Computed values

cubic Ir(100) on top of orthorhombic NiSi(001) / r2SCAN+rVV10 / work of separation W_sep: 5.13 J/m² / minimum atom–atom distance between film and substrate: 2.30 Å / ΔΦ (film relative to the substrate): 1.11 eV
R-3c Al2O3(0001) on Immm RbO(011) / r2SCAN+rVV10 / work of separation W_sep: 1.33 J/m² / minimum atom–atom distance between film and substrate: 1.78 Å / dipole-induced potential shift at the interface: 2.31 eV
cubic SrF2(110) on top of tetragonal BaTiO3(110), fit 3 / r2SCAN+rVV10 / work of separation W_sep: 1.05 J/m² / minimum atom–atom distance between film and substrate: 2.08 Å / dipole-induced potential shift at the interface: -1.72 eV
tetragonal MgF2(110) on top of cubic C(110), fit 3 / r2SCAN+rVV10 / work of separation W_sep: 0.274 J/m² / minimum atom–atom distance between film and substrate: 2.68 Å / dipole-induced potential shift at the interface: 0.253 eV
cubic KMgF3(100) on top of orthorhombic SrHfO3(010) / r2SCAN+rVV10 / work of separation W_sep: 2.12 J/m² / minimum atom–atom distance between film and substrate: 1.95 Å / dipole-induced potential shift at the interface: 0.567 eV
antifluorite Na2O(111) on top of rhombohedral Ba2NF(0001) / r2SCAN+rVV10 / work of separation W_sep: 0.517 J/m² / minimum atom–atom distance between film and substrate: 2.44 Å / dipole-induced potential shift at the interface: -0.842 eV
Fm-3m NaF(100) on Cmc21 Cs2S3(110) / r2SCAN+rVV10 / work of separation W_sep: 0.187 J/m² / minimum atom–atom distance between film and substrate: 2.82 Å / dipole-induced potential shift at the interface: 0.278 eV
bcc W(110) on top of tetragonal Ta5Ge3(211) / r2SCAN+rVV10 / work of separation W_sep: 4.80 J/m² / minimum atom–atom distance between film and substrate: 2.45 Å / ΔΦ (film relative to the substrate): 0.517 eV
Fm-3m ZrN(100) on Fm-3m RbF(100) / r2SCAN+rVV10 (remark: this method failed a lab check: work of separation) / work of separation W_sep: 0.402 J/m²
cubic CaO(100) on top of M'-GdTaO4(11-1) / r2SCAN+rVV10 / work of separation W_sep: 1.16 J/m² / minimum atom–atom distance between film and substrate: 2.03 Å / dipole-induced potential shift at the interface: -2.28 eV
trigonal AlPO4(0001) on top of rhombohedral MnTiO3(0001) / r2SCAN+rVV10 / work of separation W_sep: 2.18 J/m² / minimum atom–atom distance between film and substrate: 1.76 Å / dipole-induced potential shift at the interface: 3.92 eV
cubic BaF2(111) on top of orthorhombic Ag5SbS4(110), fit 2 / r2SCAN+rVV10 / work of separation W_sep: 0.246 J/m² / minimum atom–atom distance between film and substrate: 2.42 Å / dipole-induced potential shift at the interface: -0.299 eV
Fm-3m KF(100) on R-3m RbTbS2(10-14) / r2SCAN+rVV10 / work of separation W_sep: 0.420 J/m² / minimum atom–atom distance between film and substrate: 2.25 Å / dipole-induced potential shift at the interface: -1.79 eV
Pnma BeAl2O4(010) on F-43m GaN(110) / r2SCAN+rVV10 / work of separation W_sep: 1.87 J/m² / minimum atom–atom distance between film and substrate: 1.81 Å / dipole-induced potential shift at the interface: -0.628 eV
Fm-3m BaO(100) on I4mm BaSrTi2O6(110) [perovskite (100)] / r2SCAN+rVV10 / work of separation W_sep: 3.03 J/m² / minimum atom–atom distance between film and substrate: 1.96 Å / dipole-induced potential shift at the interface: -2.99 eV
Fd-3m HfMo2(111) on C2/m Nb2Se(100) / r2SCAN+rVV10 / work of separation W_sep: 3.00 J/m² / minimum atom–atom distance between film and substrate: 2.58 Å / ΔΦ (film relative to the substrate): 0.820 eV
L21 Co2FeAl(111) on top of trigonal MgCl2(0001) / r2SCAN+rVV10 (remark: this method failed a lab check: work of separation) / work of separation W_sep: 0.291 J/m²
cubic BaTe(100) on top of tetragonal KInTe2(110) / r2SCAN+rVV10 / work of separation W_sep: 0.221 J/m² / minimum atom–atom distance between film and substrate: 3.49 Å / dipole-induced potential shift at the interface: 0.400 eV
P63/mcm Hf5Ge3(10-10) on F-43m AlP(110) / r2SCAN+rVV10 (remark: this method failed a lab check: work of separation) / work of separation W_sep: 2.62 J/m²
tetragonal CuAlS2(110) on top of cubic Y2O3(110) / r2SCAN+rVV10 / work of separation W_sep: 1.77 J/m² / minimum atom–atom distance between film and substrate: 1.75 Å / dipole-induced potential shift at the interface: 3.41 eV
P63/mmc TaS2(0001) on I4/mmm Mn2Au(001) / r2SCAN+rVV10 / work of separation W_sep: 2.08 J/m² / minimum atom–atom distance between film and substrate: 2.26 Å / ΔΦ (film relative to the substrate): 2.12 eV
I41/amd TiO2(112) on P-31m SrSb2O6(10-12), fit 3 / r2SCAN+rVV10 / work of separation W_sep: 1.08 J/m² / minimum atom–atom distance between film and substrate: 1.96 Å / dipole-induced potential shift at the interface: 0.970 eV
monoclinic Al2O3(100) on top of tetragonal HfO2(001) / r2SCAN+rVV10 / work of separation W_sep: 0.473 J/m² / minimum atom–atom distance between film and substrate: 1.95 Å / dipole-induced potential shift at the interface: 0.0691 eV
cubic Li2S(111) on top of tetragonal BaTiO3(100), fit 3 / r2SCAN+rVV10 / work of separation W_sep: 0.820 J/m² / minimum atom–atom distance between film and substrate: 1.93 Å / dipole-induced potential shift at the interface: -1.08 eV